Simulation summary

According to DFT (r2SCAN), the (100) surface of ScPd2Pb [Fm-3m] (ending in half a plane of Pd over ScPb) has a work function of 4.2 eV. According to DFT (r2SCAN), a (010) slab of TiNb<sub>4</sub>In [Cmmm] (TiIn termination above Nb) has a work function of 4.4 eV.